First-principles data

| crystal | case | theory | remark | result |
|---|---|---|---|---|
| adsorbate-free Ru(0001) | surface Ru atom (bonded to 9 Ru, and to C and Ni of the adsorbate; 0.1 Å above the adsorbate-free surface's top heavy atom; one of 2 alike) beside the adsorbed product of the step Ni(CO)4 → Ni(CO)3* + CO*, surface concentration Γ = 0.99 nm⁻² | r2SCAN ΔSCF on r2SCAN+rVV10 geometries | its lab check passed, but had no case like this; the product may have lower forms | EB(Ru 3d5/2) (EF = 0, calibrated to one experimental line) 279.92 eV; ΔBE(Ru 3d5/2) vs. the substrate peak -0.08 eV; Ru 3d5/2 initial-state shift vs. the substrate line -0.20 eV; final-state contribution to the Ru 3d5/2 core-level shift relative to the substrate peak 0.12 eV |
| clean (110) surface of RuAl | surface Ru atom (bonded to H, 6 Al and 4 Ru, and to C of the adsorbate; level with the adsorbate-free surface's top heavy atom) beside reacted SiMe3(NHSiMe3) (split into C5H16NSi2 (on Ru) and CH3 (on Ru)), surface concentration Γ = 1.00 nm⁻² | PBEsol ΔSCF on r2SCAN+rVV10 geometries | its lab check passed, but had no case like this; its calibration, in a metal, may not carry over; other products may be lower | EB(Ru 3d5/2) (EF = 0, calibrated to one experimental line) 278.81 eV |